[hybrid DFT (HSE06)] MgLa2Pd3As4 (P-4m2), neutral La vacancy, 40-atom cell: DOS within ~0.4 eV of EF = 0.297 states/eV per atom
[DFT (PBEsol)] Au3LaSr (Cmcm, No. 63), (010) facet, 14.3 Å film: specific surface energy = 0.77 J m-2
[DFT (PBEsol)] CoPd2Al3 (P4/mmm), Fe substituting for Co, 1 in 4: DOS within ~0.4 eV of EF = 0.405 states/eV per atom, spin polarisation of the electronic states near the Fermi level = 2.94 %, total magnetization of the cell = 0.647 Bohr magnetons, largest on-site spin moment = 0.428 Bohr magnetons
[PBEsol+DMFT] Ga2Ni5Co (I4/mmm, No. 139): maximum long-time d-shell magnetic moment in the paramagnetic phase = 0.922 Bohr magnetons, largest instantaneous d-electron local moment = 1.579 Bohr magnetons, effective mass enhancement = 2.118
[DFT (PBEsol)] LaCaPTe (R3m, No. 160), (11-20) facet, 19.5 Å film: E_vac − E_VBM = 3.90 eV
[r2SCAN+rVV10] ZnSc3O (Pm-3m, No. 221), neutral Ar_i defect, 40-atom cell: DOS within ~0.4 eV of EF = 0.499 states/eV per atom
[DFT (r2SCAN)] Ru2LaSrSi2 (P4mm, No. 99), neutral V_La defect, 24-atom cell: average outward displacement of the defect's nearest neighbors = -0.019 angstrom, largest displacement of a host atom = 0.112 angstrom
[hybrid DFT (HSE06)] BaMg2Ag2Ga2 (R-3m), (10-11) surface, 11.6 Å film: work function = 3.35 eV